First-principles data

With r²SCAN+D3(BJ), we obtain for the Ga$_4$MgSr (11$\bar{2}$0) surface (space group P$\bar{6}$m2, #187) (d$_{slab}$ = 11.0 Å) an electron work function of 3.6 eV.